DFT results

* Ti2MnSe6 [No. 12], vanadium-for-Ti substitution, substitution level 1/6: rVV10 density of states within about 0.4 eV of the Fermi level 0.451 states/eV per atom, spin polarisation near the Fermi level 15.28 %, net spin moment of the cell 10.05 μB, largest spin moment on one atom 2.919 μB
* Zr2ZnN [No. 166], (11-20) surface plane, 4.9 Å thick layer: r²SCAN density of states within about 0.2 eV of the Fermi level 0.557 states/eV per atom
* K2SBr6 [No. 225]: HSE06 volume 32 Å³ per atom
* Fe4Pt [No. 87], (110) surface plane, 9.2 Å thick layer: r2SCAN+rVV10 net magnetic moment 2.5 μB per atom
* HgAs2 [No. 164], (11-20) surface plane, 7.4 Å thick layer: r²SCAN electron affinity 3.9 eV
* La3Rh2NiSn3 [P-62m], (10-10) surface, 12.9 Å film: HSE06 theoretical band gap 0.0 eV
* MgZn3C4N8 [No. 166]: r²SCAN formation energy -0.3 eV per atom
* Ge2Si3C5 [No. 44], C_Ge[0] defect (next to 2 C), 50-atom supercell, elemental reference states: r2SCAN+SOC (remark: doubtful: it includes the strain energy of another functional's geometry) formation energy 0.2 eV
* ZnP2 [Pna21]: r2SCAN+D3(BJ) formation energy -0.3 eV per atom [observed: ZnP2 (phase not stated): formation enthalpy -101.7 kJ/mol (298 K, relative to white phosphorus)]
* Sr2AuAg3Al4 [No. 115], V_Al[0] defect (site 1 of 3), cell size N_atoms = 30: PBEsol density of states within about 0.4 eV of the Fermi level 0.505 states/eV per atom
* Zr4NbZn5 [No. 123]: PBEsol lowest optical phonon at the zone centre (negative if imaginary) 65.70 cm⁻¹
* Sc6IrSb2 [No. 189], (10-10) surface plane, 13.2 Å thick layer: HSE06 work function 3.2 eV
* WP4 [C2/c]: r²SCAN volume 16 Å³ per atom
* MgV2O5 [Cmcm]: Hartree-Fock net magnetic moment 0.2 μB per atom
* Sc2RuPd [P4/mmm], (110) surface, 9.1 Å film: rev-vdW-DF2 (remark: doubtful: it includes the strain energy of another functional's geometry) surface energy 1.9 J/m²
* B-tantalum pentoxide, Ge_Ta defect, substitution level 1/8: PBEsol net spin moment of the cell 0.993 μB, largest spin moment on one atom 0.307 μB
* Y2Zn6Ge3 [No. 189], (10-10) surface plane, 6.5 Å thick layer: SG4 density of states within about 0.2 eV of the Fermi level 0.426 states/eV per atom
* Co3NiAl3 [R3m], (11-20) surface, 4.0 Å film: MEAM (force field) surface energy 1.5 J/m²
* Sr2SiS4 [Ama2], neutral Li interstitial, 28-atom cell, from the pure elements: MS-PBEl (remark: doubtful: it includes the strain energy of another functional's geometry) formation energy 0.6 eV
* SrWO4 [C2/c]: HSE06 theoretical widest gap near the Fermi level 5.961 eV, theoretical gap between filled and empty levels 5.961 eV
* HfTa2N [No. 129]: PBEsol elastic constant C33 360.5 GPa, elastic constant C44 86.97 GPa, Poisson's ratio (Hill average) 0.340, longitudinal speed of sound in a polycrystal 4.657 km/s, transverse speed of sound in a polycrystal 2.294 km/s, elastic Debye temperature 312.2 K
* HfTi3Pd2 [No. 99], Hf_Ti[0] defect (site 1 of 3), 24-atom supercell, elemental reference states: PBEsol formation energy 0.1 eV
* Nb4AsP3 [No. 6], V_P[0] defect (site 1 of 6), 32-atom supercell, elemental reference states: r²SCAN formation energy 4.4 eV
* C14 NbMn2, (10-10) surface plane, 8.2 Å thick layer: PBEsol density of states within about 0.2 eV of the Fermi level 1.525 states/eV per atom